First-principles data

Q: What does DSH give for Lu<sub>3</sub>YS<sub>8</sub> (P1, No. 1)?
A: The computed smallest direct gap is 3.496 eV.

Task: estimate the DFT-HSE06 result for ordered In<sub>0.25</sub>Ga<sub>0.75</sub>P<sub>0.75</sub>Sb<sub>0.25</sub> (R3m, No. 160).
Answer: computed smallest direct gap 0.332 eV and hole mass (harmonic mean over directions) 0.171 m_e

Task: estimate the evGW0@r²SCAN result for Hf<sub>3</sub>N<sub>4</sub> (R-3m, No. 166).
Answer: computed smallest direct gap 2.269 eV
As measured, Hf3N4 (cubic (c-Hf3N4), I-43d) has a band gap of 1.8 eV.

Q: What does DFT-HSE06 give for Zn2Pb3S3Se2 (R-3m)?
A: The computed smallest direct gap is 0.999 eV and the hole mass (harmonic mean over directions) is 0.234 m_e.

Q: What does DFT-HSE06 give for KRbTe (P4/nmm, No. 129)?
A: The computed smallest direct gap is 2.599 eV.

Task: estimate the LDA+SOC result for CaYAsS (R3m) (on the lattice of CaYPS) (remark: doubtful: the gap is so narrow that the bands may be crossed or inverted).
Answer: computed smallest direct gap 0.856 eV

Task: estimate the DFT-HSE06 result for KNaCdTe2 (I-4m2) (on the lattice of KNaHgTe2).
Answer: computed smallest direct gap 1.756 eV

Q: What does DFT-HSE06 give for ZnSnS<sub>2</sub> (P3m1, No. 156)?
A: The computed smallest direct gap is 1.748 eV.

Q: What does TASK give for BaHfAs2O8 (C2/m)?
A: The computed smallest direct gap is 5.802 eV.

Q: What does DFT-PBEsol give for B<sub>5</sub>N<sub>4</sub>As (I-4, No. 82) (on the lattice of B5N4P)?
A: The computed smallest direct gap is 3.236 eV.

Q: What does LDA+U give for ordered Mg<sub>0.8</sub>Zn<sub>0.2</sub>S<sub>0.6</sub>Se<sub>0.4</sub> (R3m, No. 160) (+0.5% biaxial strain in the (0001) plane)?
A: The computed smallest direct gap is 2.435 eV.

Task: estimate the DFT-HSE06 result for TiLa<sub>2</sub>MgO<sub>6</sub> (C2/m, No. 12).
Answer: computed smallest direct gap 4.999 eV